Simulation summary

## InAuAgCu in F-43m
r²SCAN results
closest Ag–Au contact distance: 2.81 Å
closest Cu–Ag contact distance: 2.81 Å
closest Cu–In contact distance: 2.81 Å

## AuLaS in R-3m
r²SCAN+rVV10 results
total DOS at the Fermi energy calculated with SOC: 0.34 per eV per atom

## Rb3AuSn4 in Pmmn, 119Sn Mössbauer spectrum
r²SCAN results
site-averaged isomer shift δIS (CaSnO3 or SnO2 reference): 2.32 mm/s

## LiRbSe in P4/nmm
r²SCAN+rVV10 results
bulk modulus B0: 26 GPa

## GaTiHfC in P-3m1
r²SCAN results
bulk modulus B0: 148 GPa

## AuPtRh2Mg4 in R-3m
r²SCAN results
remark: metallic, and in good metals electrons carry most of the heat
bulk/shear modulus ratio: 1.88
longitudinal wave speed cL: 4.76 km/s
transverse speed of sound: 2.66 km/s
mean sound speed: 2.96 km/s
Debye temperature (ΘD): 355 K
minimum lattice thermal conductivity: 0.91 W m-1 K-1

## AlAcSrS4 in P21/m
r²SCAN+rVV10 results
conduction-band effective mass: 0.65 mₑ

## Ca3SnN in Pm-3m
r²SCAN results
μ_Sn: 0.20 μB

## K3USi2O8 in P-3m1
HSE06 results
max abs(m) in U atomic spheres: 0.88 μB

## ScBaLiF6 in P-31c
r²SCAN results
EFG Vzz (F): 1.79 ×10²¹ V/m²
EFG asymmetry (F): 0.29

## In4Mg in I4/m
r²SCAN results
average Mg Bader charge: 1.39 e
average In Bader charge: -0.35 e

## Ta2GeC in P63/mmc
r²SCAN results
number of electrons in occupied 5d states per Ta atom: 3.9
occupied Ta 5d band center relative to the Fermi level: -3.76 eV
number of electrons in occupied 4s states per Ge atom: 1.4
occupied Ge 4s band center relative to the Fermi level: -9.33 eV
number of electrons in occupied 4p states per Ge atom: 2.9
occupied Ge 4p band center relative to the Fermi level: -3.55 eV

## OsTl2F6 in P-3m1
r²SCAN results
conduction-band effective mass: 41.00 mₑ

## LaPO in Cmcm
r²SCAN results
shear modulus: 43.9 GPa
Young's modulus E: 111 GPa
transverse contraction ratio: 0.27
density ρ: 5.41 g cm⁻³
inverse volume compressibility: 78.7 GPa
universal elastic anisotropy index: 0.24

## Ni2La3Ge4 in C2/m
r²SCAN results
worst-axis resistivity scaling figure of merit ρ0 × λ: 55.3 ×10⁻¹⁶ Ω m²

## TaTiSe4 in P2/m
r²SCAN+rVV10 results
bulk modulus B0: 41 GPa

## AlZnRhTi in F-43m
r²SCAN results
ε″ (interband, 3 eV): 12
ε″ (interband, 5 eV): 11

## CaMg9Zn2 in I41/amd
r²SCAN results
EFG Vzz (Ca): -0.68 ×10²¹ V/m²
EFG asymmetry (Ca): 0.00
Ca quadrupolar coupling magnitude: 0.670 MHz
highest pure quadrupole resonance frequency of calcium: 0.144 MHz
EFG Vzz (Zn): -2.63 ×10²¹ V/m²
EFG asymmetry (Zn): 0.93

## Pt4PdLa in F-43m
r²SCAN results
density of electronic states at εF: 0.39 per eV per atom

## PtNi2Se4 in P-1
r²SCAN results
plasma frequency ωp: 3.25 eV
Fermi velocity vF (rms): 3.73 ×10⁵ m/s
figure of merit ρ0λ: 18.3 ×10⁻¹⁶ Ω m²
ħω_p,min: 2.75 eV
ωp,max: 3.80 eV
ρ × λ (best axis): 14.1 ×10⁻¹⁶ Ω m²

## RhMoTaTi in F-43m
r²SCAN results
volume per atom: 15.6 A^3/atom

## Pd4Sc3Ca in P4/mmm
r²SCAN results
plasma frequency ωp: 5.26 eV
Fermi velocity vF (rms): 6.09 ×10⁵ m/s
figure of merit ρ0λ: 11.5 ×10⁻¹⁶ Ω m²
ħω_p,min: 4.50 eV
ωp,max: 5.60 eV
ρ × λ (best axis): 10.3 ×10⁻¹⁶ Ω m²

## NdRbP4O12 in P21/c
r²SCAN results
enthalpy of formation: -2.66 eV atom⁻¹

## Ir3Y2Ge in R-3m
r²SCAN results
number of electrons in occupied 4d states per Y atom: 2.1
occupied Y 4d band center relative to the Fermi level: -2.86 eV
number of electrons in occupied 5d states per Ir atom: 8.0
occupied Ir 5d band center relative to the Fermi level: -2.84 eV
number of electrons in occupied 4s states per Ge atom: 1.3
occupied Ge 4s band center relative to the Fermi level: -9.92 eV

## Ga3Sc5Y in P63/mcm
r²SCAN results
number of electrons in occupied 4d states per Y atom: 2.2
occupied Y 4d band center relative to the Fermi level: -1.69 eV
number of electrons in occupied 3d states per Sc atom: 1.8
occupied Sc 3d band center relative to the Fermi level: -1.33 eV
number of electrons in occupied 4s states per Ga atom: 1.2
occupied Ga 4s band center relative to the Fermi level: -6.41 eV

## Zr3HfSr4O12 in P-1
r²SCAN results
mean Sr Bader volume: 16.4 Å^3
mean Hf Bader volume: 9.8 Å^3
mean Zr Bader volume: 9.9 Å^3
mean O Bader volume: 14.3 Å^3

## Ti5C4O in Immm
r²SCAN results
color coordinate L*: 67
colour parameter a*: -1
CIELAB b*: -7
C* value in CIELAB color space: 7

## Hg2TlKF8 in P2/m
r²SCAN shifted to the HSE06 gap results
refractive index nb at 589 nm: 1.66
refractive index n at 32° from [100] (λ = 589 nm): 1.70
principal refractive index at 589 nm (axis inclined 37° to c): 1.75

## GaRbAs2O7 in P-1
r²SCAN results
me* at 15° from the (010) plane normal: 0.42 mₑ
electron effective mass along a direction 17° from [10−1]: 0.44 mₑ
electron effective mass along a direction 14° from [101]: 0.48 mₑ

## AgAu2 in I41/amd
r²SCAN results
plasma frequency ωp: 7.81 eV
Fermi velocity vF (rms): 12.5 ×10⁵ m/s
figure of merit ρ0λ: 10.5 ×10⁻¹⁶ Ω m²
ħω_p,min: 7.72 eV
ωp,max: 7.97 eV
ρ × λ (best axis): 9.93 ×10⁻¹⁶ Ω m²

## Ti4FeMgO10 in Amm2
r²SCAN+U results
number of electrons in occupied 3d states per Fe atom: 6.1
VBM-referenced center of mass of the occupied Fe 3d partial DOS: -3.50 eV
number of electrons in occupied 3d states per Ti atom: 1.9
VBM-referenced center of mass of the occupied Ti 3d partial DOS: -4.94 eV
number of electrons in occupied 2p states per O atom: 5.0
VBM-referenced center of mass of the occupied O 2p partial DOS: -4.18 eV

## Ga2AuLa in Cmcm
r²SCAN results
C11: 135 GPa
C12: 67.8 GPa
C13: 42.4 GPa
C22: 133 GPa
C23: 76.5 GPa
C33: 154 GPa